Simulation summary

Calculations on the gas-phase ion-pair formation e⁻ + ZnMe(CF3) → Zn(CF3)⁻ + CH3⁺ + e⁻ with ωB97M-V//ωB97X-D3(BJ) (remark: not checked against measurements) yield a thermochemical threshold energy at 0 K of 11.14 eV.